DFT results

At the PBEsol level, In segregant at the Σ11 (113)[1-10] STGB in fcc Cu (areal solute density 1/0.85 nm⁻²) (remark: the same calculation in r2SCAN missed its lab check) shows an E_seg at the most favorable segregation site, relative to a substitutional site in bulk Cu (negative if bound) of -0.39 eV.